| formula | case | theory | remark | result |
|---|---|---|---|---|
| In-Ga-Zn oxide (amorphous, 1:3:2 metal atomic ratio) | H atom (neighbours Ga at 1.62 Å (which has 3 O), Ga at 1.84 Å (3 O); nearest O at 2.83 and 2.90 Å) at an O vacancy holding one H (charge 0; as H on metal; the missing O was bonded to 2 Ga and 1 Zn; nearest metals Ga at 1.8 Å, Ga at 1.9 Å, Zn at 2.6 Å, Ga at 3.5 Å and Zn at 3.6 Å) | HSE06 on r2SCAN geometries | not checked against measurements; a learned potential made the glass; this form is never the stable one in HSE06 | isotropic part of the ¹H hyperfine tensor 7.9 MHz; ¹H HFCC (smallest-magnitude principal component) -4.1 MHz; intermediate-magnitude principal value of the ¹H hyperfine tensor -4.3 MHz; largest-magnitude eigenvalue of the ¹H hyperfine matrix 32.0 MHz |
| clean Cu(111) | ordered monolayer of the thiol C4H10S (R-SH → RS* + ½ H2, R = butyl), 3.64 × 10¹⁴ molecules/cm², 1 per cell | BEEF-vdW on rev-vdW-DF2 geometries | not checked against measurements; without the metal adatoms that real thiolates bind | ΔE_rxn per molecule (vs uncoated surface + gas, negative if favourable) -0.92 eV |
| silicon (Si) | point defect Pt_Si, charge -1, spin 1/2, about C1 symmetry, nucleus: Si with 4 Si at 2.35 to 2.36 Å, 5.97 Å from the atom with the most spin, mean of 2 alike | DD-PBE0 on HSE06 geometries | not the lowest state that a search found; the ground state is unsure; the isotropic part lacks core polarization | Si-29 contact hyperfine constant -32.5 MHz; anisotropic HF interaction constant b for ²⁹Si (defined by A∥ = a + 2b) -3.98 MHz |
| the gas-phase reaction HfCp2Cl2 + B(OH)(OSiH3)2 → Hf(OB(OSiH3)2)CpCl2 + CpH | second reactant: a molecular model of boron's hydroxyl; surface modeled: silica | ωB97M-V//ωB97X-D3(BJ) | not checked against measurements | reaction enthalpy ΔH_r (298 K) -1.7 kJ/mol; molar Gibbs energy change on reaction at 100 °C and a pressure of 1 bar -8.7 kJ/mol; molar Gibbs energy change on reaction at 200 °C and a pressure of 1 bar -9.3 kJ/mol; molar Gibbs energy change on reaction at 300 °C and a pressure of 1 bar -9.7 kJ/mol; molar Gibbs energy change on reaction at 400 °C and a pressure of 1 bar -9.8 kJ/mol |